Calculated properties

| crystal | space group | case | functional | remark | result |
|---|---|---|---|---|---|
| Ag₂ZnSiO₄ | No. 7 | nickel at the silicon position (Ni_{Si}), 1 out of 4 | Hartree-Fock | - | calculated HOMO-LUMO gap 9.116 eV |
| sodium lithium zinc telluride NaLiZnTe₂ | No. 156 | mercury at the sodium position (Hg_{Na}), 1 out of 9 | HSE | - | calculated HOMO-LUMO gap 0.363 eV |
| HgAsP | P3m1 | Sn substituting for P, 1 in 9 | HSE06+D3(BJ) | - | calculated HOMO-LUMO gap 0.000 eV |
| Si₃Ge₂Sn | No. 25 | indium at the tin position (In_{Sn}) (site 1 of 2), 1 out of 4 | r²SCAN+SOC | - | calculated HOMO-LUMO gap 0.000 eV |
| RbKSn2Bi2 | P3m1 | neutral Rb-on-K antisite, 24-atom cell | HSE | - | calculated HOMO-LUMO gap 0.176 eV |
| ZnN₂H₄Te | No. 4 | neutral vacant hydrogen site (Va_{H}) (site 1 of 4), 32-site supercell | GGA-PBEsol | - | calculated HOMO-LUMO gap 0.452 eV |
| intermetallic Ba₃Ru₄Ga₄ | No. 121 | neutral gallium self-interstitial (Gaᵢ), 33-site supercell | HSE | - | calculated HOMO-LUMO gap 0.000 eV |
| FeSi-type RuSi | P213 | Ir substituting for Ru, 6.25% Ir | HSE | - | calculated HOMO-LUMO gap 0.000 eV; net spin magnetization integrated over the cell 1 μB; largest on-site spin moment 0.213 μB |
| Sn₄Ge₉Si₃ | No. 1 | neutral vacant silicon site (Va_{Si}) (next to 3 Ge and 1 Sn), 32-site supercell | HSE | - | calculated HOMO-LUMO gap 0.000 eV |
| MnSb2O6 | P-31m | - | PBEsol+SOC | - | calculated HOMO-LUMO gap 0.189 eV |
| Y3AlC | Pm-3m | Ga substituting for Al, 1 in 8 | HSE | - | calculated HOMO-LUMO gap 0.000 eV |
| strontium zirconium palladium telluride SrZrPdTe₃ | No. 11 | iron at the palladium position (Fe_{Pd}), 1 out of 4 | HSE | doubtful: the moment doesn't fit the electron count, so bands are partly filled on this k-mesh | calculated HOMO-LUMO gap 0.000 eV; net spin magnetization integrated over the cell 2.75 μB; largest on-site spin moment 3.108 μB |
| CsNiC₂N₂Cl | No. 139 | neutral nickel self-interstitial (Niᵢ), 28-site supercell | GGA-PBEsol | - | calculated HOMO-LUMO gap 0.028 eV |
| In2Ge2O7 | Fd-3m | Rh substituting for Ge, 1 in 8 | HSE12s | - | calculated HOMO-LUMO gap 2.182 eV; net spin magnetization integrated over the cell 1 μB; largest on-site spin moment 0.695 μB |
| SiGe | No. 5 | neutral vacant germanium site (Va_{Ge}) (site 3 of 3), 30-site supercell | HSE | - | calculated HOMO-LUMO gap 0.000 eV |
| GaAl₅As₃Sb₃ | No. 8 | neutral vacant antimony site (Va_{Sb}) (site 3 of 3), 24-site supercell | r²SCAN | doubtful: the moment doesn't fit the electron count, so bands are partly filled on this k-mesh | calculated HOMO-LUMO gap 0.000 eV |